DFT results

crystal  system  theory  remark  transition-state energy relative to the gas-phase molecule and pristine glass [eV]
bridged organosilica glass (SiCOH) with 25% CH2 and 75% O bridges (simulated as Si32C16O48H32)  reaction Si-O + H2O → Si-OH + H-O of one molecule with one Si-O bond, lowest found in a search over such bonds  PBE0-D3(BJ) on r²SCAN+rVV10 geometries  barely checked against measurements; the glass is a bond-switching model; probably about 0.2 eV too low, to judge by coupled cluster on molecules  0.82